First-principles data

Crystal & Symmetry & Case & Theory & Remark & Result \\
\hline
awaruite (FeNi3) & - & - & r2SCAN meta-GGA & - & calculated band gap 0.00 eV \\
In3Ga2Al2P7 & R3m & neutral Ga vacancy (site 1 of 2), 42-atom cell & AM05 & doubtful: the moment doesn't fit the electron count, so bands are partly filled on this k-mesh & calculated E_LUMO − E_HOMO 0.000 eV \\